| compound | system | functional | remark | result |
|---|---|---|---|---|
| (2×1) Ge(100) with H on every dimer atom, one each | etch step I(g) → I (on its neighbour Ge), with the surface's Ge-Ge (the named bond) parted, and Ge-H formed (the first reaction of I• near the Ge-Ge dimer bond of (*Ge)2(*GeH)GeI), 1.28 nm² cell | rev-vdW-DF2//r2SCAN+rVV10 | not checked against measurements; the radical is already chemically bound; without the halogen atom's spin-orbit coupling | adsorption energy of the reactant in the initial state, negative when bound -1.07 eV |
| α-cristobalite SiO2(101) with 4.9 single silanols per nm² | reaction O-AlMe2* + Me2NNH2 → O-AlMe(NHNMe2)* + CH4 (co-reactant's ligand exchange; following O-H* + AlMe3 → O-AlMe2* + CH4; the grafted Al is bonded to one O and one OH of the surface), 1.63 nm² cell | RPBE//r2SCAN+rVV10 | not checked against measurements; includes a rearrangement of the surface | pre-reaction adsorption energy (negative = energetically favorable) -0.53 eV |
| hydroxylated α-Al2O3(0001), with 15.3 bridging OH per nm² | reaction O-AlMeCl* + H2O2 → O-AlCl(OMe)* + H2O (oxidant's insertion; following O-H* + AlMe2Cl → O-AlMeCl* + CH4; the grafted Al is bonded to one O and two OH of the surface), 1.37 nm² cell | RPBE//r2SCAN+rVV10 | not checked against measurements | pre-reaction adsorption energy (negative = energetically favorable) -0.08 eV; reaction energy with reactants and products at infinite separation -3.83 eV; ΔE (separated reactants → adsorbed products, before desorption) -4.04 eV; gaseous product desorption energy 0.21 eV |
| (0001) face of beta-Si3N4 bearing 6.0 fluorine atoms and 6.0 NH per square nanometer | ligand transfer F* + HBr → Br* + HF, which hands Br to a top Si atom (originally bonded to 3 N and 1 F), 1.50 nm² cell | r2SCAN+rVV10 | not checked against measurements | adsorption energy of the reactant in the initial state, negative when bound -0.25 eV; ΔE (separated reactants → separated products) 0.73 eV; reaction energy before product desorption, relative to the separated reactants 0.45 eV; E_des of the gaseous product 0.29 eV |
| H-covered Ge(001)-2×1 | reaction SiHCl3(g) + H* → SiHCl2* + HCl(g) (exchange with a surface group; the molecule's Si atom gives one of its own H atoms to the leaving group, and takes the surface's) at a surface Sn atom next to Ge, 2.56 nm² cell | ωB97M-V//r2SCAN+rVV10 | not checked against measurements | ΔE_ads before reaction (negative if bound) -0.39 eV; energy of the separated products relative to the separated reactants 0.36 eV; reaction energy ΔE, separated reactants → adsorbed products (before desorption) 0.22 eV; product desorption energy 0.14 eV |
| amorphous HfF4 | ligand transfer F* + SiCl(CH3)3 → Cl* + SiF(CH3)3, which hands Cl to a top Hf atom (originally bonded to 6 F), 1.39 nm² cell | ωB97M-V//r2SCAN+rVV10 | not checked against measurements; one site of one small amorphous model | adsorption energy of the reactant in the initial state, negative when bound -0.82 eV; ΔE (separated reactants → separated products) -0.21 eV; reaction energy before product desorption, relative to the separated reactants -1.23 eV; E_des of the gaseous product 1.02 eV |
| otherwise hydrogen-covered 4H-SiC(000-1) | reaction BH3(g) → BH2* + H* (dissociative adsorption) at two neighbouring top atoms (bare C and bare C), 0.98 nm² cell | RPBE//r2SCAN+rVV10 | not checked against measurements; its electronic state is in doubt | ΔE_ads before reaction (negative if bound) -1.09 eV |
| bare Al(111) | reaction SiCl4 → SiCl3* + Cl* (dissociative adsorption), 1.10 nm² cell | r2SCAN+rVV10 | not checked against measurements | ΔE_ads before reaction (negative if bound) -0.36 eV; energy change on going from the separated reactants to the product -1.00 eV; ΔE_rxn from the separated reactants to the product, at the most favourable site found -1.06 eV |
| clean (110) surface of RuO2 | reaction H2O → OH* + H* (dissociative adsorption), 1.18 nm² cell | rev-vdW-DF2//r2SCAN+rVV10 | not checked against measurements; its electronic state is in doubt; r2SCAN+rVV10's magnetism here may be an artefact | ΔE_ads before reaction (negative if bound) -1.27 eV; energy change on going from the separated reactants to the product -1.30 eV |
| F-terminated Si(110) (one F per surface Si atom) | etch step (*Si)(*SiF)2SiF + Cl2(g) → (*Si)(*SiF)SiClF + *SiClF (Cl2 breaking the Si-Si chain bond), 1.25 nm² cell | rev-vdW-DF2//r2SCAN+rVV10 | not checked against measurements | energy of adsorption before reaction (negative = favourable) -0.23 eV; E_rxn (product minus isolated reactants) -1.41 eV |
| diamond(100)(2×1) with a single H on every dimer atom | etch step (*C)2(*CH)CH + HF(g) → (*C)2(*CH)CF + H2(g) (HF replacing H), 1.01 nm² cell | RPBE//r2SCAN+rVV10 | not checked against measurements | energy of adsorption before reaction (negative = favourable) 0.03 eV; ΔE_rxn with reactants and products at infinite separation 0.82 eV; energy of the adsorbed products relative to the separated reactants 0.82 eV; desorption energy of the gas-phase product 0.00 eV |
| GaF3 (01-12) facet at its site of sixfold coordination | ligand transfer F* + Hacac → acac* + HF, which hands acac to a top Ga atom (originally bonded to 6 F), 2.01 nm² cell | rev-vdW-DF2//r2SCAN+rVV10 | not checked against measurements | adsorption energy of the reactant in the initial state, negative when bound -1.90 eV; ΔE (separated reactants → separated products) -1.01 eV |
| hydroxylated rutile SnO2(110) at terminal and bridging OH coverages of 4.7 and 4.7 per nm² | reaction O-H* + SiH3(NiPr2) → O-SiH3* + HNiPr2 (first ligand exchange), 1.29 nm² cell | RPBE//r2SCAN+rVV10 | not checked against measurements; sensitive to the slab's thickness | ΔE_ads before reaction (negative if bound) 0.43 eV |
| clean (110) surface of Ta | reaction MoF6 → MoF5* + F* (dissociative adsorption), 1.23 nm² cell | rev-vdW-DF2//r2SCAN+rVV10 | not checked against measurements; the path was followed in a higher electronic state | ΔE_ads before reaction (negative if bound) -3.05 eV |
| otherwise unpassivated AlSb(110) surface | reaction AsH3(g) + Cl* → AsH2* + HCl(g) (exchange with a surface group; the molecule's H atom bonds to the surface group's Cl atom, and the rest of the molecule stays on the surface) at a surface Al atom, a neighbouring Sb bears H, 1.61 nm² cell | HSE06-D3(BJ)//r2SCAN+rVV10 | not checked against measurements | ΔE_ads before reaction (negative if bound) -1.18 eV; energy of the separated products relative to the separated reactants 1.10 eV |
| clean (110) surface of InSb | reaction In(CH3)3(g) → In(CH3)2* + CH3* (dissociative adsorption; In(CH3)2 goes to the Sb atom and CH3 to the In atom) at two bonded surface atoms (bare In and bare Sb), 1.80 nm² cell | HSE06-D3(BJ)//r2SCAN+rVV10 | not checked against measurements | ΔE_ads before reaction (negative if bound) -0.97 eV; energy change on going from the separated reactants to the product -1.59 eV |
| β-Ga2O3(010) slab with a fluorinated surface holding 11.6 F per nm² | ligand transfer F* + CH3OH → OCH3* + HF, which hands OCH3 to a top Ga atom (originally bonded to 3 F and 2 O), 1.37 nm² cell | rev-vdW-DF2//r2SCAN+rVV10 | not checked against measurements; the surface is metastable, as it has a lower form | adsorption energy of the reactant in the initial state, negative when bound -1.60 eV; ΔE (separated reactants → separated products) -0.23 eV; reaction energy before product desorption, relative to the separated reactants -1.27 eV; E_des of the gaseous product 1.04 eV |
| (100) LiF surface | ligand transfer F* + SiH4 → H* + SiH3F, which hands H to a top Li atom (originally bonded to 5 F), 1.18 nm² cell | RPBE//r2SCAN+rVV10 | not checked against measurements | adsorption energy of the reactant in the initial state, negative when bound 0.13 eV; overall reaction energy for the lowest-energy surface structure found, separated reactants to separated products 1.40 eV |
| (11-20) surface of α-AlF3 | ligand transfer F* + Hacac → acac* + HF, which hands acac to a top Al atom (originally bonded to 5 F), 1.39 nm² cell | r2SCAN+rVV10 | not checked against measurements | adsorption energy of the reactant in the initial state, negative when bound -2.48 eV; reaction energy before product desorption, relative to the separated reactants -2.53 eV; overall reaction energy for the lowest-energy surface structure found, separated reactants to separated products -1.51 eV |
| clean rutile TiO2(110) | reaction H2O → OH* + H* (dissociative adsorption), 1.15 nm² cell | RPBE//r2SCAN+rVV10 | not checked against measurements; sensitive to the slab's thickness | ΔE_ads before reaction (negative if bound) -0.40 eV; energy change on going from the separated reactants to the product -0.51 eV |
| H-covered AlN(000-1) | reaction NH2(g) + H* → NH3(g) (abstraction by a radical) at a surface N atom, H on three top atoms in four, 1.00 nm² cell | HSE06-D3(BJ)//r2SCAN+rVV10 | not checked against measurements | pre-reaction adsorption energy (negative = energetically favorable) -0.48 eV; reaction energy with reactants and products at infinite separation -0.01 eV; ΔE (separated reactants → adsorbed products, before desorption) -0.47 eV; gaseous product desorption energy 0.46 eV |
| hydrogen-covered GaN(000-1) | reaction B(C2H5)3(g) + H* → B(C2H5)2* + C2H6(g) (exchange with a surface group; the molecule's C atom bonds to the surface group's H atom, and the rest of the molecule stays on the surface) at a surface N atom, H on three top atoms in four, 1.05 nm² cell | RPBE//r2SCAN+rVV10 | not checked against measurements | ΔE_ads before reaction (negative if bound) 0.29 eV; energy of the separated products relative to the separated reactants -0.11 eV; reaction energy ΔE, separated reactants → adsorbed products (before desorption) 0.06 eV; product desorption energy -0.18 eV |
| adsorbate-free GaP(110) | etch step HCl(g) → Cl (on 1 Ga) + H (on 1 P) (HCl splitting its H-Cl bond, starting over Ga and P), 1.25 nm² cell | r2SCAN+rVV10 | not checked against measurements | adsorption energy of the reactant in the initial state, negative when bound -0.36 eV; energy change from the separated reactants to the product -1.40 eV; reaction energy ΔE for the same dissociation step (most stable product found relative to the isolated reactants, possibly bonded differently than in the equation) -1.60 eV |
| hydroxylated m-HfO2(-111) slab carrying 2.3 terminal OH and 2.3 bridging OH groups per square nanometre | reaction O-H* + ZrI4 → O-ZrI3* + HI (first ligand exchange), 1.31 nm² cell | HSE06-D3(BJ)//r2SCAN+rVV10 | not checked against measurements; includes a rearrangement of the surface; other bonds change too; that state lies past the path's highest saddle | pre-reaction adsorption energy (negative = energetically favorable) -3.58 eV |
| amorphous HfOF2 | ligand transfer F* + Si(CH3)4 → CH3* + SiF(CH3)3, which hands CH3 to a top Hf atom (originally bonded to 6 F), 1.39 nm² cell | r2SCAN+rVV10 | not checked against measurements; one site of one small amorphous model | adsorption energy of the reactant in the initial state, negative when bound -0.83 eV; ΔE (separated reactants → separated products) 0.70 eV; reaction energy before product desorption, relative to the separated reactants -0.04 eV; E_des of the gaseous product 0.74 eV |
| clean (110) surface of AlAs | reaction AsH2C(CH3)3(g) → AsH2* + C(CH3)3* (dissociative adsorption; AsH2 goes to the As atom and C(CH3)3 to the Al atom) at two bonded surface atoms (bare Al and bare As), 1.36 nm² cell | r2SCAN+rVV10 | not checked against measurements | ΔE_ads before reaction (negative if bound) -1.17 eV; energy change on going from the separated reactants to the product -0.88 eV |
| (01-12) InF3 surface | ligand transfer F* + AlH(CH3)2 → H* + AlF(CH3)2, which hands H to a top In atom (originally bonded to 6 F), 1.17 nm² cell | HSE06-D3(BJ)//r2SCAN+rVV10 | not checked against measurements | adsorption energy of the reactant in the initial state, negative when bound -2.47 eV; ΔE (separated reactants → separated products) -0.74 eV; reaction energy before product desorption, relative to the separated reactants -2.56 eV; E_des of the gaseous product 1.82 eV |
| (10-14) NiCl2 surface | ligand transfer Cl* + Zn(CH3)2 → CH3* + ZnCl(CH3), which hands CH3 to a top Ni atom (originally bonded to 5 Cl), 1.44 nm² cell | rev-vdW-DF2//r2SCAN+rVV10 | not checked against measurements | adsorption energy of the reactant in the initial state, negative when bound -0.53 eV; overall reaction energy for the lowest-energy surface structure found, separated reactants to separated products 0.52 eV |
| otherwise clean GaN(10-10) with one Mg placed in the nearest top site of like kind that is not bonded to the site | reaction NH3(g) + CH3* → NH2* + CH4(g) (exchange with a surface group; the molecule's H atom bonds to the surface group's C atom, and the rest of the molecule stays on the surface) at a surface Ga atom, a neighbouring N bears H, 1.32 nm² cell | HSE06-D3(BJ)//r2SCAN+rVV10 | not checked against measurements | ΔE_ads before reaction (negative if bound) -1.62 eV; energy of the separated products relative to the separated reactants -0.45 eV; reaction energy ΔE, separated reactants → adsorbed products (before desorption) -0.88 eV; product desorption energy 0.43 eV |
| otherwise unpassivated InP(110) surface | reaction H2(g) + CH3* → H* + CH4(g) (exchange with a surface group; the molecule's H atom bonds to the surface group's C atom, and the rest of the molecule stays on the surface) at a surface In atom, a neighbouring P bears H, 1.47 nm² cell | r2SCAN+rVV10 | not checked against measurements | ΔE_ads before reaction (negative if bound) -0.10 eV; energy of the separated products relative to the separated reactants -0.10 eV; reaction energy ΔE, separated reactants → adsorbed products (before desorption) -0.35 eV; product desorption energy 0.25 eV |
| adsorbate-free Cu2O(111) | etch step CF4(g) → CF3 (near the surface, with no covalent bond to it) + F (on 1 Cu), with the surface's Cu-Cu and Cu-Cu formed (CF4 breaking its C-F bond), 1.24 nm² cell | RPBE//r2SCAN+rVV10 | not checked against measurements; the surface is metastable, as it has a lower form | energy of adsorption before reaction (negative = favourable) 0.26 eV; E_rxn (product minus isolated reactants) 1.81 eV |